Calculated properties

Compound, Space group, Method, Result
K3AlTe3, No. 14, hybrid DFT (HSE06), calculated least direct gap 3.13 eV; calculated band gap with spin-orbit coupling 2.91 eV; density 3.15 g/cm³; energy above competing phases -51 meV/atom
Tl2Se3, No. 9, hybrid DFT (HSE06), calculated least direct gap 1.51 eV